Simulation summary

scheelite YNbO4 | r²SCAN-L | computed bandgap energy: 3.9 eV; vs measured: YNbO4 (C2/c): band gap 4.1 eV
BaSeSO6 in R3, ε_biax = +0.8% in the (0001) plane | HSE06+D3 | computed bandgap energy: 5.5 eV
Ni2SnSb in P-6m2 | GGA-PBEsol | computed bandgap energy: 0.0 eV
PtIn2 in I4/mcm | N12 | computed bandgap energy: 0.0 eV
LuNiGa in P-6m2 | optB86b-vdW | computed bandgap energy: 0.0 eV
Ge2Si2C in R3m, +2.4% biaxial strain in the (0001) plane, other dimensions held | HSE | computed bandgap energy: 0.0 eV
TaW3Mo4 in Pmm2 | vdW-DF2 | computed bandgap energy: 0.0 eV
TiTaMnRu in Cmm2 | HSE | computed bandgap energy: 0.0 eV
Ca2In3GaTe8 in Pm, (010) plane strained biaxially by +3.6%, remaining dimensions unchanged | HSE | computed bandgap energy: 1.6 eV
BaSrCa2O2S2 in P3m1, constrained to the BaSrCd2O2S2 lattice | WC | computed bandgap energy: 3.3 eV
Mo3GaC2 in P63/mmc, constrained to the V3GaC2 lattice | r²SCAN | computed bandgap energy: 0.0 eV
SnMoS4 in Cm, ε_biax = +1.5% in the (100) plane | HSE | computed bandgap energy: 0.0 eV
TiNb2CN2 in P3m1 | HSE | computed bandgap energy: 0.0 eV
Au3NbSeS2Te in Cm | WC | computed bandgap energy: 0.5 eV
γ-CsPbI3 in Pnma, ε_biax = +1% in the (001) plane | DD-RSH-CAM | computed bandgap energy: 3.8 eV
PbLa2SnO6 in R3 | WC | computed bandgap energy: 2.7 eV